Crystal & Space group & Theory & Formation energy [eV per atom] \\
\hline
ordered W₀.₂₅Mo₀.₇₅Se₂ & Pm, monoclinic & r²SCAN+D3(BJ) & -0.6 \\
AlBNP & P-6m2 & PBE+D3 & -0.5 \\